## vacancy-compensated Al-doped Pca2₁ Hf0.5Zr0.5O2, Al on 6.25% of cation sites and vacancies on 1.56% of O sites, (001) layer under equibiaxial strain of +1%, one Hf15Zr15Al2O63 special quasi-random cell, domain-wall-free switching with interchange of spacer and polar sublayers
DFT-LDA results
remark: not checked against measurements
ferroelectric switching barrier: 27.8 meV per formula unit
energy difference between the reversed and initial states at fixed dopant positions: 19.9 meV per formula unit
P_s along c (ΔP/2): 42.9 μC/cm²

## the second transition state in the aqueous cleavage of the Ta-O bond of TaO(OH)2-OTaO(OH)2 (a cluster model of Ta2O5) by F⁻, 6 further explicit waters, etchant at 1 mol/L, a path on which the metal first binds the new group; at this point: H transfer
ωB97M-V/SMD//B3LYP-D4 results
Wiberg bond index of the Ta–O bond to the leaving group: 0.61
charge of the central Ta in Knizia's intrinsic atomic orbital scheme: 2.02 e
IAO charge on the leaving O: -0.86 e

## GeO2 in the amorphous state, reaction Ge-O + HCl → Ge-Cl + H-O of one molecule with one Ge-O bond, attack on Ge bonded to 4 O, cleaving one typical 1.74 Å bond to O that bridges 2 Ge at 126°
rev-vdW-DF2 on r2SCAN+rVV10 geometries results
remark: not checked against measurements; a learned potential made the glass
reactant complex energy with respect to the isolated molecule and the empty glass: -0.07 eV

## hydroxylated hexagonal La2O3(0001) surface at a coverage of 10.0 OH nm⁻², Ta atom (in C6H19N3OTa; bonded to 3 N and O, and to 2 O of the surface) of the adsorbed product of the step O-Ta(NMe2)4* + H2O → O-Ta(NMe2)3(OH)* + HNMe2 (earlier: Ta(NMe2)5 binds at O-H and loses NMe2 as HNMe2), coverage 0.83 × 10¹⁴ cm⁻²
HSE06 ΔSCF on r2SCAN+rVV10 geometries results
remark: not checked against measurements; one of several forms of this termination; the surface is metastable, as it has a lower form; the product may have lower forms; a little less sure, as it converged slowly; less sure for a transition metal in a compound
ΔE_B(Ta 4f7/2) relative to Ta bonded to 5 N in gas-phase PDMAT: -0.83 eV

## CH3C(O)CHC(CH2)O adsorbed on Rh(100)
rev-vdW-DF2 results
net Bader charge of the adsorbate: -0.91 e
work function change upon adsorption at one adsorbate per 1.16 nm²: -0.63 eV
maximum harmonic vibrational wavenumber of the adsorbate: 3092 cm⁻¹

## theta-Al2O3, N–vacancy complex (NO–VO), charge 0, spin 1/2, on the O site with 3 Al at a mean 1.83 Å and the O site with 4 Al at a mean 1.93 Å, about Cs symmetry, nucleus: O with 3 Al at 1.76 to 1.89 Å, 3.43 Å from the atom with the most spin, mean of 2 alike
r2SCAN on HSE06 geometries results
remark: this charge is never the stable one
¹⁷O NQCC: 3.42 MHz
atomic spin population (Voronoi partitioning): 0.019 electrons

## Ru (P63/mmc), ordered alloy formed by replacing 1 out of every 16 Ru atoms with Ge, charge-neutral Ru15Ge cell with P-6m2 symmetry, under [0001] uniaxial tensile stress, remaining stresses zero
r²SCAN results
remark: run without spin, though a magnetic state lies lower at the highest stress
deformation energy ΔE at 1% strain in tension: 2.0 meV/atom
deformation energy ΔE at 2.5% strain in tension: 12.3 meV/atom
deformation energy ΔE at 5% strain in tension: 46.5 meV/atom
deformation energy ΔE at 7.5% strain in tension: 98.1 meV/atom
deformation energy ΔE at 8.8% strain in tension: 128.9 meV/atom
deformation energy ΔE at 10% strain in tension: 162.0 meV/atom

## interstitial H near the Si2N2O/Si(001) interface, depth 5.6 Å in Si (interface 1), bonded to 2 Si in charge state +1 and to 1 Si in charge state -1
HSE results
remark: one site in one model; shallow levels aren't counted; its depth differs with its charge
stable charge state q for E_F = E_V (Si): 1 e
charge state of lowest formation energy at the Si conduction band minimum: -1 e

## reaction Ir(CO)* → Ir* + CO* on Al/Ir-terminated IrAl(110) precovered with 6.8 Al(CH3) per nm², in-plane cell area 1.02 nm²
r2SCAN+rVV10//rev-vdW-DF2 results
remark: this method puts whole depositions too far uphill; the layer rearranges into a higher form than its reference, and a lower one may exist
ΔE_rxn (species adsorbed separately): 2.25 eV

## breaking of the Y-O bond by HF(aq) in yttrium silicate modeled as the cluster Y(OH)2(H2O)-OSi(OH)3, 3 additional explicit water molecules, 1 M etchant, pathway in which the metal first binds the incoming group
ωB97M-V/C-PCM//B3LYP-D4 results
remark: this method missed its lab check; the metal has fewer neighbors than in many solids, so may react far more easily than its film; the metal may hold too few waters; ωB97M-V's barriers on metals are below measured ones; forms with a further bridge, which can be much lower, were left out
effective activation Gibbs energy at 25 °C (maximum rise above the lowest preceding minimum, reactants included): 40.0 kJ/mol
log₁₀(k_TST/s⁻¹) per bond (25 °C, [etchant] = 1 M): 5.8

## tetragonal rutile SnO2, Al–Ta complex (AlSn–TaSn), charge +1, spin 1/2, about Cs symmetry, nucleus: Sn with 6 O at 2.07 to 2.08 Å, 4.6 Å from the atom with the most spin
DD-PBE0 on HSE06 geometries results
remark: the isotropic part lacks core polarization
Fermi contact term of the ¹¹⁹Sn hyperfine interaction: 16.4 MHz
A_dip(¹¹⁹Sn) (A∥ = A_iso + 2A_dip): 0.40 MHz

## WSe2, 6 layers, stacking AbA BcB AbA BcB CaC AbA, stacking order: bottom → top, anions: uppercase
DFT-LDA results
remark: not checked against measurements
interlayer distance between the facing atomic planes of layers 1 and 2 from the bottom: 3.076 Å
interlayer distance between the facing atomic planes of layers 2 and 3 from the bottom: 3.086 Å
interlayer distance between the facing atomic planes of layers 3 and 4 from the bottom: 3.088 Å
interlayer distance between the facing atomic planes of layers 4 and 5 from the bottom: 3.085 Å
interlayer distance between the facing atomic planes of layers 5 and 6 from the bottom: 3.077 Å